{"compound": "SiHMe3 adsorbed on bare TiN(100)", "system": "intact molecule, surface coverage 0.86 nm^-2", "method": "r2SCAN+rVV10", "shortest adsorbate–surface H–Ti distance [Å]": 2.07, "maximum change in Si–H bond length upon adsorption [Å]": 0.012}
{"compound": "SiH3/C54-TiSi2(001) adsorption system with a bare substrate", "system": "intact molecule, surface coverage 0.64 nm^-2", "method": "rev-vdW-DF2", "remark": "the thin slab distorts; the surface is metastable, as it has a lower form", "shortest adsorbate–surface H–Ti distance [Å]": 1.86}
{"compound": "H2 adsorbed on bare anatase TiO2(101)", "system": "coverage 0.86 per nm², intact", "method": "r2SCAN+rVV10", "shortest adsorbate–surface H–Ti distance [Å]": 2.49, "largest H-H bond length change upon adsorption [Å]": 0.008}